At the PBE0-D3(BJ) level, the gas-phase reaction CuCl(NMe3) → CuCl + NMe3 shows a Cu-L bond length in the reactant (L = leaving ligand, bound through N) of 1.937 Å, a total Wiberg-Mayer bond order to the dissociating ligand of 0.29, a k_rel (relaxed force constant) of the bond undergoing dissociation of 164 N/m, a total Bader charge of the departing ligand in the reactant complex of 0.15 e and a non-ZPE-corrected dissociation energy to fragments in their unrelaxed geometries of 188 kJ/mol.
According to PBE0-D3(BJ), the gas-phase reaction Cu(NH2) → Cu + NH2 has a Cu-L bond length in the reactant (L = leaving ligand, bound through N) of 1.804 Å, a total Wiberg-Mayer bond order to the dissociating ligand of 0.86, a k_rel (relaxed force constant) of the bond undergoing dissociation of 263 N/m, a total Bader charge of the departing ligand in the reactant complex of -0.42 e and a non-ZPE-corrected dissociation energy to fragments in their unrelaxed geometries of 248 kJ/mol.
According to PBE0-D3(BJ), the gas-phase reaction Cu(nacnac)(NCMe) → Cu(nacnac) + MeCN (NCMe: acetonitrile, nacnac: N,N'-dimethyl-2,4-pentanediiminato) has a Cu-L bond length in the reactant (L = leaving ligand, bound through N) of 1.831 Å, a total Wiberg-Mayer bond order to the dissociating ligand of 0.39, a k_rel (relaxed force constant) of the bond undergoing dissociation of 172 N/m, a total Bader charge of the departing ligand in the reactant complex of -0.06 e and a non-ZPE-corrected dissociation energy to fragments in their unrelaxed geometries of 120 kJ/mol.
At the PBE0-D3(BJ) level, the gas-phase reaction Cu(acnac)2 → Cu(acnac) + acnac (acnac: 4-methylamino-3-penten-2-onato) shows a Cu-L bond length in the reactant (L = leaving ligand, bound through N) of 1.957 Å, a Cu-L bond length in the reactant (L = leaving ligand, bound through O) of 1.920 Å, a total Wiberg-Mayer bond order to the dissociating ligand of 0.61, a total Bader charge of the departing ligand in the reactant complex of -0.58 e and a non-ZPE-corrected dissociation energy to fragments in their unrelaxed geometries of 392 kJ/mol.